r²SCANh run on Zn₂P₂Se₆ (zinc phosphorus triselenide) (R-3, No. 148) finished: computed band gap = 2.26 eV